Compound & Symmetry & System & Functional & Remark & Result \\
\hline
cubic Ta & Im-3m & Ru_Ta at the 71° mixed 1/2⟨111⟩ dislocation, b = 1/2⟨111⟩, ξ ∥ ⟨111⟩, (110) glide plane, defect repeated periodically every 8.5 Å along the line & PBEsol & - & shortest bond length of Ru at the dislocation core 2.49 Å; Löwdin charge on Ru at the dislocation core 0.17 e; distance of the lowest-energy site from the dislocation core centre 1.4 Å; Voronoi excess volume of its most favourable core site before segregation -4.4 % \\
amorphous Ga-Zn oxide (Ga:Zn = 2:1) & - & Zn atom (bonded to 4 O; 3.88 Å from the defect) at an O vacancy (charge 0; the missing O was bonded to 3 Ga; nearest metals Ga at 1.6 Å, Ga at 1.7 Å, Zn at 3.4 Å, Zn at 3.4 Å and Ga at 3.5 Å) & HSE06 on r2SCAN geometries & such values missed their lab check; a learned potential made the glass; includes a lasting rearrangement of the glass & ⁶⁷Zn quadrupolar coupling constant C_Q 20.2 MHz \\
the C54 TiSi2(001) / 7 atomic planes of N-terminated rock-salt TaN(111) / C54 TiSi2(001) junction & - & listed from the bottom up, matched at 3:7:3 surface cells, strained by up to 0.4%, each crystal's close-packed rows turned from the last one's by 18° then 18°, with a the shortest axis and c the longest & RPBE & the same calculation in r2SCAN missed its lab check; an idealized interface; a layer is distorted or partly rebuilt; counted to the lower form of the bare face & Wad at the lower TiSi2/TaN interface 1.33 J/m2; adhesion work between TaN and the top TiSi2 1.34 J/m2 \\
amorphous indium-gallium oxide (2:1 In:Ga) & - & In atom (bonded to 5 O; to 6 O without the defect; 2.34 Å from the defect) at an O vacancy holding one H (charge -1; as H on metal; the missing O was bonded to 4 In; nearest metals In at 2.1 Å, In at 2.2 Å, In at 2.3 Å, In at 2.4 Å and Ga at 2.7 Å) & r2SCAN & such values missed their lab check, which had only other elements; a learned potential made the glass; it may ionize in a larger cell; metals trap two of the electrons, and in HSE06 such forms are almost never as stable as charge +1 & indium-115 quadrupolar coupling C_Q -222 MHz; quadrupolar asymmetry 0.74 \\
C on O's site near the interface of amorphous Al2O3 on bixbyite In2O3(001) & - & 0.4 Å into the amorphous Al2O3 from interface 1 & HISS & one site in one model; a metastable level in HSE06; includes a wider rearrangement of the stack; the same calculation in HSE06 missed its lab check & ε(+5/+4) − E_VBM of bixbyite In2O3 1.63 eV; ε(+3/+2) − E_VBM of bixbyite In2O3 3.48 eV; ε(+2/+1) − E_VBM of bixbyite In2O3 3.38 eV; ε(0/-1) − E_VBM of bixbyite In2O3 3.01 eV \\
[Fe(C6H6O7)(H2O)3] = [Fe(C6H5O7)(H2O)3]⁻ + H⁺ in aqueous solution & - & ligand, in any protonation state: citrate & PBE0-D3(BJ)/SMD//B3LYP-D4 with 12 explicit outer waters & the same calculation in ωB97M-V/SMD missed its lab check; the method's mean absolute error on like measurements is 2.2 log units & pKa value at 25 °C 1.2 \\
α-cristobalite SiO2(101) slab bearing 4.9 single silanols (≡Si-OH) per square nanometer of surface & - & band of the bend of CH bonded to two C and Hf (the 7th highest in wavenumber of 7 such; 2 modes per cell) at the reacting site after the step O-H* + Hf(MeCp)2Me(OMe) → O-Hf(MeCp)Me(OMe)* + MeCpH, in-plane cell area of 1.6 nm² & PBEsol & such values missed their lab check in r2SCAN+rVV10; the product may have lower forms & harmonic freq. (intensity-weighted avg.) 796 cm⁻¹ \\
atomic O adsorbed on Co/Si-terminated CoSi(100) precovered with 3.4 CO per nm² & - & 1.17 nm² cell & optB88-vdW//rev-vdW-DF2 & the same calculation in rev-vdW-DF2 missed its lab check on clean surfaces & formation energy referenced to gas-phase H2O and H2 -0.58 eV; weakening of adsorption relative to the clean surface (positive if weaker) 0.00 eV \\
dissociation of adsorbed SiCH2CHCH2 into adsorbed CH2CHCH2 and Si on Co/Si-terminated CoSi2(110) & - & - & RPBE//rev-vdW-DF2 & not checked against measurements & energy change of the surface reaction, each species adsorbed on its own 0.32 eV \\
Si nitride Si-N bond cleavage by H2PO4⁻ (Si(NHSiH3)(NH2)2-NHSiH3 cluster, aqueous phase) & - & 3 additional explicit water molecules, 1 M etchant, associative mechanism & PBE0-D3(BJ)/SMD//B3LYP-D4 & this method missed its lab check; the change with temperature is unreliable; ωB97M-V's Si-N barriers are far below those from measured etch rates & log10(k_Eyring/s⁻¹) per bond at 80 °C with 1 mol/L etchant 6.6; log10(k_Eyring/s⁻¹) per bond at 160 °C with 1 mol/L etchant 5.8 \\
orthorhombic CMo2 & Pbcn & Be_i migration, cell edges ordered a < c < b & r2SCAN & not checked against measurements & barrier to migration parallel to the (010) plane 2.03 eV; activation energy for migration in three dimensions 2.17 eV; highest saddle-point energy along the Be diffusion path relative to bulk Be 3.73 eV \\
Mn at the coincidence interface of Ru(0001) with TiN(001) & - & one solute atom per 1.01 nm², matched at 16:11 surface cells, rotated by 4.3°, TiN strained by 3.1% and -0.2% & r2SCAN & this method missed its lab check; an idealized interface, with no sites tried inside the TiN & free-surface minus interface segregation energy per solute atom (Rice-Wang, negative = embrittling), with the solute on the Ru fracture surface -0.17 eV; change in ideal work of separation per area, solute remaining on the Ru surface -0.03 J/m2 \\
nucleophilic cleavage of the Ge–O bond in GeH3-OH by aqueous F⁻ & - & 3 additional explicit water molecules, 1 M etchant, associative mechanism & ωB97M-V/SMD//B3LYP-D4 & this method missed its lab check; no saddle was found, so a constrained structure stands in for it; in ωB97M-V/SMD it lies below a neighboring minimum, so is no barrier from that side; a structure keeps a stray imaginary mode & ΔG(separated reactants → TS2) for Ge–O bond cleavage with transfer of hydrogen at 25 °C 82.7 kJ/mol \\
bixbyite In2O3 & - & defect pair of nitrogen incorporated on the oxygen sublattice and zinc incorporated on the indium sublattice, charge -1, spin 1/2, on the In site with 6 O at a mean 2.19 Å, about C1 symmetry, nucleus: Zn with 5 O at 2.01 to 2.22 Å, part of the defect, 2.63 Å from the atom with the most spin & PBEsol on HSE06 geometries & the sign means little, as η is near 1 & ⁶⁷Zn quadrupolar coupling constant CQ 10.6 MHz \\
clean Cu2O(111) slab & - & surface Cu atom (bonded to 2 O; 0.7 Å below the adsorbate-free surface's top heavy atom) beside reacted GaMe3 (split into C2H6Ga (on O) and CH3O (with O from the slab, with no bond to the surface)), surface coverage 0.81 nm⁻² & HSE06 ΔSCF on r2SCAN+rVV10 geometries & its lab check passed, but had no case like this; another termination may be more stable; the surface is metastable, as it has a lower form; includes a rearrangement of the slab; its calibration, in a metal, may not carry over; other products may be lower; less sure for a transition metal in a compound & Cu 2p3/2 core ionization energy (relative to the vacuum level of the surface with no adsorbate, calibrated using one experimental peak) 937.69 eV \\
c-AsB & - & defect pair of a boron monovacancy and the hydrogen interstitial, charge 0, C3v symmetry, local vibrational mode: the highest of 2, mainly a stretch of As-H & r2SCAN & - & harmonic wavenumber ν̃ 2134 cm⁻¹; ω_harm (64-site cell, 1 k-point) 2117 cm⁻¹; harmonic wavenumber with deuterium substituted for the hydrogen atom of the defect 1519 cm⁻¹ \\
cubic Cu & Fm-3m & Bi impurity on the (111) surface, Bi adatom bound to the {100}-microfaceted (A) step of unreconstructed (557), terrace width 12.4 Å, Bi spacing 7.6 Å along the step & PBEsol & - & vertical distance above the unrelaxed step edge 0.22 Å; in-plane offset Δx from the unrelaxed step edge in the step-down direction 2.25 Å; shortest bismuth-copper distance 2.69 Å \\
fluorinated m-HfO2(-111) with 18.3 F/nm² & - & ligand transfer F* + SiF2Cl2 → Cl* + SiF3Cl, which hands Cl to a top Hf atom (originally bonded to 5 F and 3 O), surface area of 1.31 nm² per cell & r2SCAN+rVV10 & this method missed its lab check on barriers; other bonds change too; the barrier may be largely the molecule's release from another site; the product has a lower form; the starting site has a lower form; the surface is metastable, as it has a lower form & largest cumulative energy rise from any state to a later one on the reaction and desorption pathway 1.28 eV \\
pyridine adsorbed on AlN(0001), with OH on three in four of the top Al atoms and H2O on the rest & - & adsorbed as the whole molecule, 1.00 per square nanometre & rev-vdW-DF2//r2SCAN+rVV10 & not checked against measurements; the slab has an unscreened polarization field; the surface is metastable, as it has a lower form & energy of adsorption, negative when adsorption is favorable -0.55 eV \\
reaction H2* → 2 H* on Al-terminated Al3Ta(110) precovered with 21.5 H per nm² & - & in-plane cell area 1.4 nm² & optB88-vdW//rev-vdW-DF2 & not checked against measurements; the layer rearranges into a higher form than its reference, and a lower one may exist; the layer is metastable; the products may have a lower form, or attract & energy change of the surface reaction, each species adsorbed on its own 0.70 eV \\
wurtzite GaN & - & defect pair of lithium incorporated on the gallium sublattice and manganese incorporated on the gallium sublattice, charge -2, spin 2, about Cs symmetry, nucleus: Mn with 4 N at 1.85 to 2.04 Å, part of the defect and with the most spin & HSE06 & - & net unpaired spin inside the atomic Voronoi polyhedron 3.878 electrons; spin-up minus spin-down s occupation in the atom's PAW sphere 0.023 electrons; site-projected net spin of p character (PAW sphere) 0.059 electrons; integrated d spin density inside the atomic PAW sphere 3.697 electrons \\
pristine Mo(110) & - & band of the up-and-down vibration of H bonded to three Mo (mixed with the in-plane vibration of H bonded to three Mo; 3 modes per cell) at the reacting site after the step SiH2* → SiH* + H* (earlier: SiH4 dissociates at its bond to H, then the fragment gives H to the face), in-plane cell area of 1.1 nm² & r2SCAN+rVV10 & such values missed their lab check in r2SCAN+rVV10; the product may have lower forms & harmonic wave number of the lowest-energy mode in the band 1128 cm⁻¹; highest harmonic frequency in the band 1156 cm⁻¹ \\
initially bare GaAs(110), after adsorbing 26.6 O per nm² & - & 1.35 nm² cell & r2SCAN+rVV10 & a rebuilt layer, which a real surface needn't reach; this method missed its lab check on level shifts & vacuum level offset between the modified and unmodified surfaces (modified minus unmodified), referenced to the bulk-like region of the slab -0.06 eV \\
α-Ga2O3 (R-3c) with In at 3.12% of the Ga positions and a dopant density of 1.3 × 10²¹ /cm³ & - & neutral dopants in a periodic supercell, undoped r2SCAN lattice parameters, without SOC & LAK on r2SCAN geometries & not checked against measurements & number of itinerant carriers in the host bands per dopant 0.00 \\